Calculations on O on N's site next to P on N's site in wurtzite GaN (P63mc) (charge +1, atom: P with 4 Ga at 2.20 to 2.21 Å, part of the defect) with r²SCAN ΔSCF (remark: such values missed their lab check, which had only other elements) yield a P 2p core-level binding energy shift relative to substitutional P on the Ga site in charge state +2 of -5.65 eV, an initial-state component of the P 2p XPS chemical shift, referenced to phosphorus substituting for gallium in the +2 charge state of -5.20 eV and a final-state screening term in ΔEB(P 2p) relative to P_Ga(q = +2) of -0.45 eV.

Calculations on interstitial O in zinc-blende InP (F-43m) (charge 0, atom: P with 1 O at 1.58 Å and 3 In at 2.53 to 2.55 Å, 1.6 Å from the defect) with r²SCAN ΔSCF (remark: such values missed their lab check, which had only other elements; one k-point can split like atoms by about 0.3 eV) yield a binding-energy shift of the P 2p photoemission peak from its position in the defect-free material of 1.04 eV, a P 2p initial-state CLS vs. defect-free bulk of 0.76 eV and a final-state contribution to the P 2p core-level shift relative to the perfect crystal of 0.28 eV.